[PBE0-D3(BJ)] gas-phase reaction AlH2(iPr) → AlH + C3H8 (remark: not checked against measurements): HTS − H_reactants at 298 K, single step = 214.1 kJ/mol, ΔS‡ (298 K, 1 bar), one step = -16 J/(mol K)